Calculated properties

Q: What does DFT-r2SCAN give for Ge$_\text{Si}$-Si$_\text{N}$ in β-silicon nitride (remark: some electrons of Ge_Si–Si_N(-3) may be the host's own; Ge_Si–Si_N can rearrange into a lower defect)?
A: The pairing energy for Ge$_\text{Si}$ (q = -2) + Si$_\text{N}$ (q = -1) -> (Ge$_\text{Si}$–Si$_\text{N}$) (q = -3) (positive = bound) is 0.99 eV.

Task: estimate the r2SCAN+U result for a (001)-oriented surface of mullite-type Bi$_{2}$Fe$_{2}$Ga$_{2}$O$_{9}$ (terminated by half a layer of Bi$_{2}$O$_{2}$ over 2 O).
Answer: computed electronic band gap of the surface 1.98 eV